First-principles data

DFT (LDA) run on tetragonal TiO2 (P4_2/nmc) finished: mass per unit volume = 4.734 g/cm^3, average distance from each atom to its closest neighbor = 1.885 angstrom, unit-cell parameter a = 3.343 angstrom, lattice constant c = 5.013 angstrom, average nearest-neighbor distance at the 8-coordinate Ti site = 2.112 angstrom; vs experiment: TiO2 (rutile, P42/mnm): density 4.28 g/cm³
hybrid DFT (HSE06) run on monoclinic Ga7P4Sb3 (Cm), Cm configuration, 57% heteroatomic pairs (remark: doubtful: it includes the strain energy of another functional's geometry) finished: E_rel (reference: Cm ordering, 52% unlike pairs) = -7.390 meV per atom
DFT (PBE) run on tetragonal LuCo9Si4 (I4/mcm) finished: total magnetic moment per atom = 0.4 μB/atom
PBE+D3(BJ) run on monoclinic TiMoS4 (Pm), constrained to the WMoS4 lattice finished: average DOS within approximately ±0.2 eV of the Fermi level = 0.553 states/eV per atom
rev-vdW-DF2 run on orthorhombic SnGeSeTe (Pmn2_1), biaxially strained by +1.5% in the (010) plane finished: V/N = 28 Å^3/atom
Tersoff (force field) run on tetragonal Ge2Si (I-4m2), biaxially strained by +2% in the (110) plane finished: elastic strain energy = 8.021 meV per atom, average in-plane stress (σ_xx + σ_yy)/2 (tensile > 0) = 2.887 GPa
DFT (PBE) run on WS3 (P6/mmm) finished: elastic constant C33 = 204.2 GPa, elastic constant C44 = 20.11 GPa, ν_H = 0.264, polycrystalline longitudinal sound velocity = 5.589 km/s, S-wave velocity of the polycrystalline material = 3.165 km/s, Debye temperature from elastic constants = 345.5 K
GLLB-SC run on B1 SrSe, uniaxial strain ∥ [001]: -1.2% finished: harmonic average of the effective mass of holes over crystal directions = 0.515 m0